Calculated properties

crystal	symmetry	case	theory	remark	defect formation energy [eV]
Ti10Al3Sb3	P-62m	neutral Sb-on-Al antisite, 32-atom cell, from the pure elements	HSE06	doubtful: it includes the strain energy of another functional's geometry	-0.7
SnGe9Si6	R3m	neutral germanium vacancy (V(Ge)) (site 5 of 9), 48 atoms per supercell, pure elements as reference	LDA	doubtful: it includes the strain energy of another functional's geometry	2.6
PbSiO3	P2/c	neutral Pb vacancy (site 1 of 3), 60-atom cell, from the pure elements	HSE06	doubtful: it includes the strain energy of another functional's geometry	4.9
Cd5S2Se3	I-4m2	neutral S vacancy, 30-atom cell, from the pure elements	r2SCAN+SOC	doubtful: it includes the strain energy of another functional's geometry	3.1